Computed values

formula	system	functional	remark	¹⁷O quadrupole coupling C_Q (eQV_zz/h) [MHz]
a-InGaZnO4 model prepared by cooling at 270 K/ps	O atom (bonded to 1 In, 1 Ga and 2 Zn; 3.10 Å from the defect) at an O vacancy holding two H (charge 0; as two H on metals; the missing O was bonded to 1 In, 1 Ga and 2 Zn; nearest metals Ga at 1.9 Å, Zn at 2.1 Å, Zn at 3.1 Å, In at 3.3 Å and In at 3.4 Å)	HSE06 on r2SCAN geometries	such values missed their lab check; a learned potential made the glass; includes a lasting rearrangement of the glass	2.63